Formula & Method & Remark & Fragmentation energy at 0 K [eV] \\
\hline
the gas-phase dissociation InMe3(CO)⁺ → InMe2(CO) + CH3⁺ & ωB97M-V//ωB97X-D3(BJ) & not checked against measurements & 4.62 \\
reaction BClBr$_{2}$⁺(g) → BClBr(g) + Br⁺(g) & ωB97M-V//ωB97X-D3(BJ) & not checked against measurements & 5.54 \\